Calculated properties

Ba2NiWO6 (space group Fm-3m), (111) surface, ending in half a plane of Ni over BaO3, from the bulk band edges
functional: HSE06
ionization energy: 5.51 eV

SrB4S7 (space group Pmn21), (110) surface, ending in B over S, from the bulk band edges
functional: HSE06
ionization energy: 6.75 eV

Ba3P6O6N8 (space group No. 147), (10-10) face, top layer P, then O, from the bulk band edges
functional: r²SCAN
ionization energy: 5.14 eV

Sr2Ge3O8 (space group No. 12), (31-1) face, top layer O, then O and Ge, from the bulk band edges
functional: r²SCAN
ionization energy: 6.49 eV

BaMgMnF7 (space group No. 14), (12-1) face, top layer 4 F, then F, from the bulk band edges
functional: r2SCAN+U
ionization energy: 7.29 eV

BaGeO3 (space group No. 19), (001) face, top layer O, then Ba, from the bulk band edges
functional: r²SCAN
ionization energy: 5.78 eV

wurtzite ZnS (space group P63mc), (11-20) surface, ending in ZnS over ZnS, from the bulk band edges
functional: HSE06
ionization energy: 6.74 eV
experiment: ZnS (phase not stated): ionisation energy = 7.5 eV

PbZrO4 (space group I41/a), (112) surface, ending in 2 O over O, from the bulk band edges
functional: HSE06
ionization energy: 8.01 eV

SmVO3 (space group No. 62), (001) face, top layer 2 O, then O, from the bulk band edges
functional: HSE06
remark: 4f levels left out
ionization energy: 4.85 eV

rock-salt CrN, (210) face, top layer CrN, then CrN, from the bulk band edges
functional: r²SCAN
ionization energy: 4.20 eV

delafossite CuTaN2 (space group R-3m), (01-15) surface, ending in half a plane of Cu over TaN2, from the bulk band edges
functional: r²SCAN
ionization energy: 4.57 eV

CdAsP (space group No. 24), (001) face, top layer 2 As, then P, from the bulk band edges
functional: r²SCAN
ionization energy: 5.31 eV